[PBEsol on r2SCAN+rVV10 geometries] (110)-oriented BaTiO3/BaZrO3 perovskite superlattice, 2 and 2 cation planes in turn, stress-free, space group Pma2, pseudocubic axes a ≤ b (remark: not checked against measurements): mean Born effective charge of Ba along a = 2.74 e, mean Born effective charge of Ba along b = 2.74 e, mean Born effective charge of Ba along c = 2.82 e, mean Born effective charge of Ti along a = 6.32 e, mean Born effective charge of Ti along b = 6.32 e, mean Born effective charge of Ti along c = 4.97 e
[PBEsol on r2SCAN+rVV10 geometries] Na-substituted BaZrO3 perovskite (2 Na replacing Ba, 1 O vacancy, 8-f.u. cell), lowest-total-energy arrangement found, relaxed lattice and positions, Pmm2, c ≥ b ≥ a in pseudocubic axes (remark: not checked against measurements): mean Born effective charge of Ba along a = 2.56 e, mean Born effective charge of Ba along b = 2.68 e, mean Born effective charge of Ba along c = 2.74 e, mean Born effective charge of Na along a = 1.26 e, mean Born effective charge of Na along b = 1.11 e, mean Born effective charge of Na along c = 1.25 e